Within DFT-r2SCAN, Au_Pt in orthorhombic Zn₃Pt (space group No. 59) (site fraction 1/8) is found to have a cell parameter a of 4.388 Å, a b-axis lattice constant of 5.352 Å, a c-axis length of 4.810 Å, a ⟨d⟩ from the doped site to its 12 NNs of 2.737 Å and a per-atom volume change ΔV/V0 of 0.634 %.

The (101̄0) surface of hexagonal CuZr₆Te₂ (space group No. 189) (6.6-Å-thick slab) was studied in DFT-r2SCAN, where its vacuum work function equals 3.57 eV.

Within DFT-r2SCAN, B_O in cubic Sc₆Y₂O (space group No. 225) (site fraction 1/4) is found to have a density of electronic states g(E) within roughly 0.4 eV on either side of the Fermi level of 1.441 states/eV per atom.

Within DFT-PBEsol, the (001) surface of orthorhombic Al₂CoY (space group No. 63) (3.5-Å-thick slab) is found to have a calculated band gap Eg of 0.00 eV.

Within PET-MAD-S 1.6 (machine-learned potential), the (100) surface of orthorhombic Nb₅Ti (space group No. 65) (9.2-Å-thick slab) is found to have a surface energy of 2.13 J/m².

hexagonal IrLa₆Te₂ (space group No. 189) was studied in DFT-HSE06, where its elastic stiffness constant C33 equals 92.65 GPa, its elastic stiffness constant C44 equals 33.09 GPa, its Hill-averaged Poisson ratio equals 0.276, its longitudinal acoustic velocity (polycrystalline average) equals 3.388 km/s, its vt (polycrystal) equals 1.885 km/s and its elastic Debye temperature θD equals 199.5 K.

Within GAM, the (010) surface of orthorhombic Mg₂BaS₃ (space group No. 71) (5.2-Å-thick slab) is found to have an electron affinity of 2.25 eV.

Zr substituting for Ti in Ti2In (space group I4/mmm) (1 in 18) was studied in DFT (LDA), where its density of electronic states g(E) within roughly 0.4 eV on either side of the Fermi level equals 1.030 states/eV per atom.

Within DFT-HSE06, Pb substituting for Ta in TaNbW4 (space group P-3m1) (1 in 6) is found to have an energy of substitution of 2.88 eV.

A two-dimensional crystal of monoclinic copper(II) tetracyanoborate (space group No. 12) (layer number N = 1) was studied in r²SCAN+D3(BJ)-ATM, where its ionization potential (IP) equals 9.01 eV.

monoclinic Mo₂Ba₄S₅O₃ (space group No. 12) was studied in DFT-HSE06 (remark: doubtful: it includes the strain energy of another functional's geometry), where its E_mix (ref. Ba₂MoO₄ and Ba₂MoS₄, both I4/mmm) equals 21.61 meV per atom.

tetragonal BiZnTi (space group No. 139) was studied in DFT-PBEsol, where its cell volume per atom equals 19.8 Å3/atom.

In substituting for Ga (site 2 of 2) in Ga3AlP4 (space group I-42m) (1 in 15) was studied in vdW-DF2 (remark: doubtful: it includes the strain energy of another functional's geometry), where its energy of substitution equals 0.55 eV.

Within DFT-r2SCAN, a neutral Hf vacancy in a sheet of Ag2HfCl6 (36-atom cell) is found to have a vacuum work function of 6.67 eV.

rhombohedral Nb₅C₄N (space group No. 166) was studied in DFT-r2SCAN, where its density of electronic states g(E) within roughly 0.4 eV on either side of the Fermi level equals 0.374 states/eV per atom.

Within MS-PBEl, the (001) surface of Ba2GeO4 (space group I4/mmm) (12.9 Å film) is found to have an electron affinity of 0.67 eV.

rhombohedral AlBiO₃ was studied in DFT (LDA), where its average electron effective mass equals 0.39 m₀.

The (10-10) surface of CsK2At3 (space group P-3m1) (9.0 Å film) was studied in DFT-HSE06, where its calculated band gap Eg equals 3.11 eV.

Within DFT-HSE06, the (101) surface of tetragonal PtTl₂Cl₄Br₂ (space group No. 139) (22.8-Å-thick slab) is found to have a calculated band gap Eg of 2.58 eV.

tetragonal NbHf₄C₅ (space group No. 87) was studied in PBEsol+DMFT, where its maximum PM-phase persistent d-shell moment equals 0.000 Bohr magnetons, its maximum instantaneous local moment of a d shell equals 1.636 Bohr magnetons and its ratio of the quasiparticle effective mass to the band mass equals 1.014.

Within HSE06+BSE, triclinic Te₂O₃F₂ (space group No. 2) is found to have a binding energy of the lowest Q = 0 exciton of 0.847 eV, a spectral position of the lowest-energy bright exciton of 4.066 eV and a n at 589 nm including e–h interaction of 2.127.

Neutral Ta_Si in rhombohedral TaSiC₂ (space group No. 160) (cell size N_atoms = 28) was studied in DFT-PBEsol, where its density of electronic states g(E) within roughly 0.4 eV on either side of the Fermi level equals 0.346 states/eV per atom.

monoclinic Al₃Ga₇ (space group No. 12) was studied in DFT-PBEsol, where its lowest q = 0 optical phonon frequency ν_opt (minus sign if imaginary) equals 51.50 1/cm.

Pb_Ti (site 1 of 7) in monoclinic WTi₇C₆N₂ (space group No. 6) (site fraction 1/14) was studied in DFT-r2SCAN, where its cell parameter a equals 5.323 Å, its b-axis lattice constant equals 3.068 Å, its c-axis length equals 10.24 Å, its ⟨d⟩ from the doped site to its 6 NNs equals 2.298 Å and its per-atom volume change ΔV/V0 equals 3.188 %.